First-principles data

formula	space group	system	theory	remark	result
H-terminated Si(001)-(2×1) apart from the reaction site, with one subsurface P atom directly below the reaction site	-	reaction Ge2H6(g) → GeH3* + GeH3* (dissociative adsorption) at the two atoms of one dimer (bare Si and bare Si), surface cell area 2.36 nm²	transition-state theory on rev-vdW-DF2//r2SCAN+rVV10	r2SCAN+rVV10 missed its lab check on barriers; a lower path may exist	log10 of the reaction rate per free site in s⁻¹ from the gas at 1 Torr and 400 °C 0.8; log10 of the reaction rate per free site in s⁻¹ from the gas at 1 Torr and 600 °C 1.2; log10 of the reaction rate per free site in s⁻¹ from the gas at 1 Torr and 800 °C 1.4; log10 of the reaction rate per free site in s⁻¹ from the gas at 1 Torr and 1000 °C 1.7; log10 k (s⁻¹) for barrier crossing from the adsorbed state, 400 °C 8.8; log10 k (s⁻¹) for barrier crossing from the adsorbed state, 600 °C 9.7
(-111)-oriented monoclinic HfO2 after surface hydroxylation (2.3 × 10¹⁴ terminal and 2.3 × 10¹⁴ bridging OH groups/cm²)	-	surface Hf atom (bonded to 6 O, and to N of the adsorbate; 1.9 Å below the adsorbate-free surface's top heavy atom) beside the adsorbed product of the step OH* + aniline → NHPh* + H2O, adsorbed at a surface density of 0.76 × 10¹⁴ per cm²	r2SCAN ΔSCF on r2SCAN+rVV10 geometries	its lab check passed, but had no case like this; its calibration, in a metal, may not carry over; the product may have lower forms; less sure for a transition metal in a compound	EB(Hf 4f7/2) (adsorbate-free surface E_vac = 0, calibrated to one experimental line) 21.02 eV
α-quartz SiO2(0001) with 9.7 geminal silanols per nm²	-	C atom (in C3H9Si; bonded to 3 H and Si; one of 3 alike) of the adsorbed product of the step O-H* + SiMe3(NMe2) → O-SiMe3* + HNMe2, coverage 0.70 per nm²	PBEsol ΔSCF on r2SCAN+rVV10 geometries	its lab check passed, but had no case like this; the product may have lower forms	EB(C 1s) (adsorbate-free surface E_vac = 0, calibrated to one experimental line) 289.65 eV
amorphous In-Ga-Zn-O (In:Ga:Zn = 3:1:2)	-	O atom (neighbours In at 2.06 Å (which has 4 O), In at 2.07 Å (5 O), In at 2.17 Å (5 O); 2.08 Å from the defect) at an O vacancy (charge +2; the missing O was bonded to 2 In and 1 Ga; nearest metals In at 2.3 Å, In at 2.4 Å, Ga at 2.6 Å, Zn at 3.4 Å and Ga at 3.5 Å), 1 eV broadening applied, energy calibrant: measured ZnO peak	r2SCAN with half a core hole	not checked against measurements; a learned potential made the glass	O K-edge absorption cross section at the 1st of 3 peaks 0.99 Mb; O K-edge absorption cross section at the 2nd of 3 peaks 0.85 Mb; maximum cross-section of the 3rd of 3 peaks in the O K-edge absorption spectrum 0.62 Mb
the aqueous cleavage of the Si-O bond of SiF3-OSi(CH3)3 (a cluster model of a silylated oxide or low-k film) by H3PO4	-	3 further explicit waters, etchant at 1 mol/L, associative path	ωB97M-V/SMD//B3LYP-D4	this method missed its lab check	gas-phase electronic energy component of the Gibbs free energy of activation at 25 °C -77.9 kJ mol⁻¹; solvation part of ΔG_act (continuum model, T = 25 °C) 61.6 kJ mol⁻¹; ZPE contribution to ΔG‡ at 25 °C 7.9 kJ mol⁻¹; ΔH_therm contribution to ΔG‡(25 °C) -4.5 kJ mol⁻¹; -TΔS term in the Gibbs free energy barrier at 25 °C 68.9 kJ mol⁻¹
reaction in which H2O2 oxidises the Ge–Ge bond of the germanium model fragment Ge(OH)3-GeH3 in an aqueous medium	-	explicit solvation by 3 extra waters, 1 molar etchant, oxidation in more than one elementary step	ωB97M-V/SMD//B3LYP-D4	this method missed its lab check	Gibbs free energy of the reactant complex relative to the separated reactants at 25 °C 21.5 kJ mol⁻¹; Gibbs free energy change for forming the intermediate adduct from the separated reactants at 25 °C 84.7 kJ mol⁻¹; relative Gibbs energy of TS2 at 25 °C (forming Ge–O, breaking Ge–Ge and O–O, separated reactants = 0) 125.1 kJ mol⁻¹; G_rel of the product complex (25 °C, reference: infinitely separated reactants) -347.2 kJ mol⁻¹
InGaZnO4 quenched into the amorphous state at 3 K ps⁻¹	-	H atom (of a hydroxyl; nearest O at 0.979 and 2.00 Å; its O has Ga at 1.94 Å (which has 4 O), Zn at 2.08 Å (4 O), In at 2.46 Å (5 O)) at interstitial H (charge -1; as a hydroxyl; nearest metals Ga at 2.4 Å, In at 2.4 Å, Zn at 2.4 Å, In at 2.7 Å and Ga at 3.4 Å)	LAK on r2SCAN geometries	such values missed their lab check, which had only other elements; a learned potential made the glass; metals trap two of the electrons, and in HSE06 such forms are almost never as stable as charge +1; includes a lasting rearrangement of the glass	²H quadrupole coupling constant C_Q 0.255 MHz; EFG asymmetry parameter η 0.01
4H-SiC	P63mc	B on Si's site next to O on C's site, 4H polytype, charge 0, spin 1/2, on the hexagonal site of C and the quasi-cubic site of Si, about Cs symmetry, nucleus: Si with 4 C at 1.88 to 1.92 Å, 2.63 Å from the atom with the most spin	PBEsol on HSE06 geometries	-	spin density integrated over the atom's Voronoi cell 0.037 electrons
copper dialuminide	I4/mcm, no. 140	diffusion of interstitial O, slowest axis, ∥ (001) plane	RPBE + harmonic transition-state theory on rescaled r2SCAN geometries and vibrations	not checked against measurements	base-10 logarithm of the diffusivity D (m²/s) at 100 °C -28.5; base-10 logarithm of the diffusivity D (m²/s) at 400 °C -18.2; base-10 logarithm of the diffusivity D (m²/s) at 800 °C -13.5; effective activation energy of diffusivity, −kB d(ln D)/d(1/T), at 400 °C 1.70 eV; common logarithm of the diffusion frequency factor D₀ in m²/s at 400 °C -5.5
a 5-layer stack of MoS2 in AbA BcB AbA BcB AbA stacking	-	sites lettered from the bottom, anions in capitals	r2SCAN+rVV10	-	fixed lattice constant (a = a_monolayer) 3.171 angstrom; ΔV (top vacuum − bottom vacuum) 0.0 mV; out-of-plane 2D polarization (positive upward) 0.000 pC/m
zinc blende gallium(III) arsenide	-	V_As, charge +1, defect conc. 1E20 cm-3, w/o free-carrier scattering	HSE06 (partly with r2SCAN force constants) + T-matrix and Boltzmann transport	the same calculation in r2SCAN missed its lab check on dopants that give free carriers; the defect's scattering is probably a little low; a lower structure may have been missed; this charge state may not be the stable one	drop in κ_lat at room temperature 64 %; thermal resistivity increment ΔW (300 K) 38 m K/kW
BH3 bound to hydroxylated α-Al2O3(0001), areal density of bridging OH 15.3/nm²	-	molecular adsorption, coverage 0.73 nm⁻²	HSE06-D3//r2SCAN+rVV10	not checked against measurements; counts from the monomer, though the vapour can be largely dimers	E_slab+ads − E_slab − E_ads,free -1.74 eV
La2Zn5Pb	Cmcm, no. 63	r2SCAN-optimized geometry with lattice parameters a < c < b	r²SCAN	-	(ρ₀λ)_a, constant mean free path 16.5 ×10⁻¹⁶ Ω m²; product of bulk resistivity and electron mean free path for current along b, with constant mean free path 52.3 ×10⁻¹⁶ Ω m²; c-axis ρ₀λ figure of merit in the constant-mean-free-path approximation 32.0 ×10⁻¹⁶ Ω m²; resistivity-mean free path product ρλ in the constant-λ approximation (from the orientationally averaged conductivity) 27.0 ×10⁻¹⁶ Ω m²
gaseous VEtCl3⁻	-	triplet, anion of: trichloro(ethyl)vanadium	ωB97X-D3(BJ)	-	ZPVE 1.837 eV
H-covered Si(001)-2×1, strained by −1.5% in its plane	-	reaction GeH4(g) + H* → GeH3* + H2(g) (exchange with a surface group; the molecule's Ge atom gives one of its own H atoms to the leaving group, and takes the surface's) at a surface Si atom, 2.29 nm² cell	ωB97M-V//r2SCAN+rVV10	not checked against measurements; a lower path may exist	energy barrier measured from the adsorbed state 2.27 eV; apparent activation energy (TS relative to the separated reactants) 2.03 eV; ΔE‡_rev (adsorbed products) 2.31 eV; overall energy barrier including desorption (largest rise from any state to a later one) 2.27 eV
the gas-phase addition RuO4 + CH3OH → RuO2(OHCH2O)(OH)	-	-	ωB97M-V//ωB97X-D3(BJ)	spin-contaminated	Eckart tunneling coefficient of the highest-lying transition state at 100 °C 3; Eckart tunneling coefficient of the highest-lying transition state at 200 °C 1.9; Eckart tunneling coefficient of the highest-lying transition state at 300 °C 1.5; Eckart tunneling coefficient of the highest-lying transition state at 400 °C 1.4